Computed values

Compound & Space group & Case & Functional & Remark & Result & expt. \\
\hline
HfZrTiSe$_{6}$ & P3m1 & Sc dopant on a Hf site (ScHf), substitution level 1/4 & PBE+D3(BJ) & - & cell parameter a 3.649 Å; length of lattice vector c 17.84 Å; average distance from the dopant site to its 6 nearest neighbors 2.663 Å; per-atom volume change ΔV/V$_{0}$ -0.338 % & - \\
Sn$_{2}$SiGeO$_{8}$ & P1 & - & DFT-LDA & doubtful: it includes the strain energy of another functional's geometry & ΔE$_{f}$ -1.95 eV per atom & - \\
CrB-type NiB & - & (100) surface plane, 8.7-Å-thick slab & BLYP & doubtful: it includes the strain energy of another functional's geometry & surface energy γ 1.64 J/m^2 & - \\
Ti$_{5}$Nb & P6/mmm & Hf dopant on a Ti site (HfTi) (14-fold site), substitution level 1/30 & DFT (PBE) & - & density of electronic states g(E) within roughly 0.4 eV on either side of the Fermi level 1.324 states/eV per atom & - \\
FeCoNi & P2/m & (001) surface, 6.1 Å film & EAM (force field) & - & surface energy γ 1.58 J/m^2 & - \\
In$_{5}$As$_{4}$Sb & I$\bar{4}$m2 & Sn dopant on an In site (SnIn) (site 1 of 3), 10% Sn substitution & DFT (PBEsol) & - & cell parameter a 4.387 Å; length of lattice vector c 30.85 Å; average distance from the dopant site to its 4 nearest neighbors 2.673 Å; per-atom volume change ΔV/V$_{0}$ 1.454 % & - \\
SnSiGe$_{2}$ & R3m & - & DFT (PBE) & - & density of electronic states g(E) within roughly 0.2 eV on either side of the Fermi level 0.035 states/eV per atom & - \\
TiS & P$\bar{6}$m2 & - & r2SCAN+rVV10 & doubtful: it includes the strain energy of another functional's geometry & ΔE$_{f}$ -1.73 eV per atom & TiS (P63/mmc): formation enthalpy = -63.4 kcal/mol (298 K) \\
WTiTe$_{2}$Se$_{2}$ & - & isolated sheet & r2SCAN meta-GGA & - & density of electronic states g(E) within roughly 0.4 eV on either side of the Fermi level 0.500 states/eV per atom & - \\
CrFeTe$_{2}$ & Imm2 & - & AM05 & doubtful: it includes the strain energy of another functional's geometry & ΔE$_{f}$ 0.18 eV per atom & - \\
Cr & Im-3m & (111) surface, 11.4 Å film & ADP (force field) & - & surface energy γ 2.46 J/m^2 & Cr (bcc, Im-3m): mean surface energy = 2.2 J/m² \\
TaNbP$_{2}$ & Imm2 & (010) surface plane, 6.6-Å-thick slab & PET-OMat-S+D3(BJ) (machine-learned potential) & - & surface energy γ 3.38 J/m^2 & - \\
cinnabar HgTe & - & (10$\bar{1}$0) surface plane, 6.5-Å-thick slab & HSE06@PBE & - & ionisation energy 5.12 eV & HgTe (F-43m): ionisation energy = 5.5 eV (photoelectric threshold) \\
NiFe & P$\bar{6}$m2 & (11$\bar{2}$0) surface plane, 6.2-Å-thick slab & optB88-vdW & - & theoretical bandgap 0.00 eV & - \\
Ga$_{5}$P$_{3}$As$_{2}$ & I$\bar{4}$m2 & (100) surface plane, 5.9-Å-thick slab & PBE+D4 & - & ionisation energy 5.24 eV & - \\
WMoSe$_{4}$ & P$\bar{3}$m1 & neutral antisite Se on the Mo sublattice (SeMo), 36-site supercell, all Δμ = 0 relative to the elemental phases & DFT (PBE) & doubtful: it includes the strain energy of another functional's geometry & defect formation energy 5.17 eV & - \\